Eu<sub>2</sub>AgMg intermetallic (No. 38) by DFT-r2SCAN (remark: doubtful: it relaxed to a cell whose proportions differ from the given one's by over 8%) => incompressibility 24 GPa
Pt<sub>3</sub>Cu<sub>2</sub> intermetallic (No. 164) by SevenNet-l3i5 (machine-learned potential) => frequency of the lowest Γ-point optical mode (negative values denote imaginary frequencies) 44.64 cm^-1
iron boride Fe<sub>2</sub>B (No. 12) by PBEsol+DMFT => largest long-lived d-shell local moment in the paramagnetic state 1.234 Bohr magnetons, largest instantaneous d-shell magnetic moment 2.080 Bohr magnetons, mass enhancement factor 3.131
KCN (No. 59), +6.75% shear strain between [001] and [100] by DFT-PBEsol => frequency of the lowest Γ-point optical mode (negative values denote imaginary frequencies) 52.21 cm^-1, mean clamped-ion dielectric constant 2.115, mean long-wavelength refractive index 1.454 [measured: unstrained KCN (cubic, Fm-3m): refractive index 1.41 (at 589 nm)]
barium strontium iodide BaSr<sub>2</sub>I<sub>6</sub> (No. 166) by rVV10 => formation energy from the elements -2.07 eV per atom
Sr<sub>2</sub>CdO<sub>2</sub>ClBr (No. 107) by DFT-PBEsol => incompressibility 60 GPa
SrAl2S2Se2 (Cccm) by rev-vdW-DF2 => theoretical energy gap 3.24 eV
SnGe<sub>4</sub>Se<sub>4</sub>Te (No. 160), +1.5% biaxial strain in the (0001) plane, other dimensions held by DFT-PBEsol => ΔE vs. the undeformed cell 4.168 meV atom⁻¹, mean biaxial stress (tension positive) 1.831 GPa
IrPdCuGa intermetallic (No. 216) by DFT-r2SCAN (remark: without LO-TO splitting) => highest Γ-point phonon frequency 212 cm^-1
scandium aluminum carbide ScAl<sub>3</sub>C<sub>3</sub> (No. 194) by evGW@r²SCAN => theoretical energy gap 1.06 eV
Zr<sub>2</sub>Nb<sub>2</sub>AlGa intermetallic (No. 63) by WC => density of states within about 0.4 eV of the Fermi energy 0.816 states/eV per atom
rubidium potassium sulfide RbKS<sub>5</sub> (No. 8), at 4.5 GPa by DFT-PBEsol => cell volume per atom 22.9 Å³/atom